First-principles data

InBi₄Te₇ [#164]
functional: GFN1-xTB (tight binding)
elastic stiffness coefficient c44: 44.89 GPa
ν (Hill average): 0.381

GaAl₄As₃Sb₂ [#119], (1 0 0) surface, film thickness 8.3 Å
functional: HISS
CBM depth below vacuum: 3.95 eV

CoNi₂B [#63]
functional: PBEsol
remark: without LO-TO splitting
highest optical phonon frequency at Γ: 616 1/cm

Ni₅As₂ [#72], (1 1 0) surface, film thickness 10.3 Å
functional: HSE06
electron work function: 4.68 eV

TiMnIrGe [#216]
functional: HISS
calculated Eg (direct): 2.718 eV

Bi₂Te₂Se [#11], (0 1 0) surface, film thickness 6.5 Å
functional: HSE12s
remark: doubtful: the cell's symmetry or starting geometry may have kept it from a lower structure
calculated Eg (direct): 0.985 eV
observed: Bi2Te2Se (R-3m): band gap = 0.3 eV (n-type)

Pd₈SnAs₂ [#2], (1 0 0) surface, film thickness 8.9 Å
functional: PBEsol
electron work function: 4.86 eV

In2Ga2BAs5 [Cm], neutral As vacancy (site 5 of 5), 50-atom cell
functional: HSE06
calculated max. energy gap near EF: 0.499 eV
calculated energy gap between occupied and unoccupied states: 0.000 eV

BaCaPb2Sn4O12 [P4/mmm]
functional: SevenNet-0 (machine-learned potential)
formation enthalpy: -1.78 eV atom⁻¹

RbAuI₄O₁₂ [#1], neutral O vacancy defect (Vac_O) (site 6 of 6), 36-atom supercell, elemental reference states
functional: MACE-MPA-0+D3(BJ) (machine-learned potential)
defect formation enthalpy ΔHf: 1.29 eV

Ca₂BiSbO₆ [#148]
functional: HISS
elastic stiffness coefficient c13: 83.07 GPa
elastic stiffness coefficient c33: 202.8 GPa
elastic stiffness coefficient c44: 67.55 GPa
ν (Hill average): 0.289

Ti₃Te₂Se₂ [#6], Br dopant on a Se site (Br_Se) (site 2 of 4), dopant: Br, 12.5%
functional: r²SCAN
lattice parameter along the a axis: 10.18 Å
b lattice parameter: 3.685 Å
unit-cell parameter c: 10.25 Å
avg. dopant–NN distance (4 neighbors): 2.744 Å
per-atom volume change ΔV/V0: 0.581 %

TiTaIr₂ [#123], (1 1 0) surface, film thickness 10.2 Å
functional: r²SCAN
N(E) within ~0.2 eV of EF: 0.682 states/eV per atom

GeSi₁₃ [#1], neutral Si vacancy defect (Vac_Si) (site 3 of 7), 42 atoms/cell
functional: HSE06
calculated energy gap between occupied and unoccupied states: 0.000 eV

Co₂FeSi [#225], As dopant on a Fe site (As_Fe), site fraction 1/8
functional: BEEF-vdW
remark: doubtful: it includes the strain energy of another functional's geometry
energy of substitution: 1.61 eV

CsRbSb₂S₄ [#5]
functional: optPBE-vdW
directionally averaged hole effective mass (harmonic mean): 2.124 m₀